Computed values

Calculations on Fe2Co2PtNi(10-10) [P-3m1] (3.5 Å thick film) with HSEsol yield a computed band gap of 0.00 eV.

With HSE06, we obtain for PtSbAs [P2_1/c] a computed band gap of 0.00 eV.